crystal & space group & case & functional & remark & result \\
\hline
CaPdSi & P21/c & - & MS0 & doubtful: it includes the strain energy of another functional's geometry & heat of formation -0.70 eV per atom \\
Ti4FeRh & P4/mmm & -1.5% uniaxial strain along [110] & HSE06 & - & density of states within about 0.2 eV of the Fermi energy 0.497 states/eV per atom \\
Be₂Mg₅ZnS₈ & C2 & - & HSE06 & - & calculated minimum direct band gap 4.461 eV \\
MnCo₄Ga₃ & P4/mmm & - & r2SCAN & - & density of states within about 0.2 eV of the Fermi energy 0.367 states/eV per atom; degree of spin polarisation around EF 25.36 %; largest on-site spin moment 3.085 μB \\
Co₂ZrSi₂ & I4/mmm & +3% biaxial strain in the (100) plane, other dimensions held & HSEsol & - & density of states within about 0.2 eV of the Fermi energy 0.304 states/eV per atom \\
HfRh5 & Cmmm & -1% biaxial strain in the (001) plane & HSE12s & - & volume 14.2 Å³ per atom \\
TiCo₃Pt₅ & Imm2 & - & PBEsol & - & volume 13.5 Å³ per atom \\
MgTi₃Ru₄ & R-3m & on the lattice of MgTi3Fe4 & PBEsol & - & density of states within about 0.2 eV of the Fermi energy 0.520 states/eV per atom; shear modulus (VRH average) 131.9 GPa; E_VRH 350.6 GPa; c11 517.1 GPa; c12 247.5 GPa; c13 260.8 GPa \\